At the optB86b-vdW level, a bilayer of H-WSeTe (Se-W-Te from the bottom) on H-WSeTe (Te-W-Se from the bottom) in AbA CbC stacking (sites lettered from the bottom, anions in capitals) (remark: not checked against measurements; sensitive to the choice of valence shells) shows an energy relative to AbA BaB stacking of 14.05 meV per unit cell and an interlayer spacing between the facing atomic planes of 3.168 Å.
According to r2SCAN+rVV10, a bilayer of H-WSTe (Te-W-S from the bottom) on H-WSTe (S-W-Te from the bottom) in AbA CbC stacking (sites lettered from the bottom, anions in capitals) (remark: not checked against measurements) has an energy relative to AbA BaB stacking of 43.45 meV per unit cell, an interlayer spacing between the facing atomic planes of 3.904 Å, an interlayer shear mode of rigid layers of 5.2 cm-1 and an interlayer breathing mode of rigid layers of 21.9 cm-1.